Simulation summary

Calculations on CoNi2GeSi2 (space group Pm, #6) with AM05 yield a density of states N(E) averaged over approximately EF ± 0.4 eV of 0.268 states/eV per atom.
Calculations on TiMo3S8 (space group P-6m2, #187) (-3% biaxial strain in the (0001) plane) with rev-vdW-DF2 (remark: doubtful: the average over energy may be far from the value at the Fermi level itself, and can even change the other way) yield a density of states N(E) averaged over approximately EF ± 0.4 eV of 0.147 states/eV per atom.
With r²SCAN, we obtain for ordered Zr0.25Ti0.75MoSi2 (space group C2, #5) (-0.75% uniaxial strain along [100]) a density of states N(E) averaged over approximately EF ± 0.4 eV of 0.537 states/eV per atom.
Calculations on TiSn3S4Se4 (space group C2/m, #12) (+3% biaxial strain in the (010) plane) with revTPSS yield a density of states N(E) averaged over approximately EF ± 0.4 eV of 0.258 states/eV per atom.